Computed values

SiMe2Cl2 adsorbed on α-quartz SiO2(0001) with 9.7 geminal silanols per nm², coverage 0.70 per nm², intact
functional: r²SCAN+rVV10
net Bader charge on the adsorbate: 0.01 e
vacuum level shift on adsorption: -0.48 eV

O-vacancy defect in an a-Ga-Zn-O film composition of Ga:Zn = 2:1 (atomic), 168-atom sample no. 7
functional: HSE06
remark: a learned potential made the glass; not checked against measurements; corrected for the glass's own relaxation
long-range migration barrier from the deepest site (charge +2): 1.79 eV